Computed values

Ba1 Ge1 O6 Te1 (P312), interstitial O, defect formation energy minimized over growth conditions by r2SCAN with HSE06 band edges => defect formation energy at mid-gap 2.80 eV
L12 hafnium trialuminide (110), outermost layer HfAl, subsurface 2 Al by r2SCAN meta-GGA => work function 4.08 eV
β-silicon nitride, complex of P incorporated on the Si sublattice and a vacant Si site by HSE06 hybrid DFT (remark: the host may rearrange around P_Si–v_Si(0); P_Si–v_Si can rearrange into a lower defect; v_Si can rearrange into a lower defect) => complex binding energy for P_Si• + Va_Si′ -> (P_Si-Va_Si)× (positive means attraction) 1.57 eV
Ba2 Ca1 F6 (013) (Immm), outermost layer F, subsurface 2 F, from the bulk band edges by r2SCAN meta-GGA => VBM depth below vacuum 7.82 eV
ZB gallium(III) arsenide, complex of a Ga antisite on the As site and Sn incorporated on the Ga sublattice by HSE06 hybrid DFT (remark: Ga_As–Sn_Ga(0) can rearrange into a lower defect) => complex binding energy for Ga_As′ + Sn_Ga• -> (Ga_As-Sn_Ga)× (positive means attraction) 0.79 eV
Al10 B12 Ba8 O41 (P-1), Dy incorporated on the Ba sublattice, crystallographic site 2i, (x, y, z) = (0.3, 0.93, 0.85) by r2SCAN with HSE06 band edges => non-4f unpaired-electron count for net charge +1 0.00, non-4f unpaired-electron count for net charge 0 1, non-4f unpaired-electron count for net charge -1 0.00
Al1 Hf3 N1 (010) (Cmcm), outermost layer half a plane of Al, subsurface 2 Hf by r2SCAN meta-GGA => γ_surf 2.28 J m-2
zinc telluride (ZnTe) (F-43m), Al incorporated on the Zn sublattice by r2SCAN+rVV10 with HSE06 band edges => (+/-) thermodynamic transition level above the valence band edge 2.18 eV, (+/-) thermodynamic transition level below the conduction band edge 0.14 eV
δ-Ni5Ga3 (010), outermost layer half a plane of Ni, subsurface Ga by r2SCAN meta-GGA => scalar surface stress ½ Tr f (positive if tensile) 2.1 N/m
Ir0.25Ni0.75Ge (Pnma), random alloy by r2SCAN meta-GGA => heat of formation -0.30 eV per atom
kesterite silver zinc tin sulfide, vacant Zn site by HSE06 hybrid DFT (remark: further charges may be stable) => (2+/0) thermodynamic transition level above the valence band edge 0.01 eV, (2+/0) thermodynamic transition level below the conduction band edge 1.63 eV, (0/2-) thermodynamic transition level above the valence band edge 0.79 eV, (0/2-) thermodynamic transition level below the conduction band edge 0.84 eV
ordered Hf0.5Zr0.5O2 (Pc), complex of a H interstitial and a H interstitial, long-range-ordered alloy by HSE06 hybrid DFT => complex binding energy for H_i• + H_i• -> (H_i-H_i)•• (positive means attraction) -0.14 eV, complex binding energy for H_i′ + H_i• -> (H_i-H_i)× (positive means attraction) 0.27 eV, complex binding energy for H_i′ + H_i′ -> (H_i-H_i)′′ (positive means attraction) 0.35 eV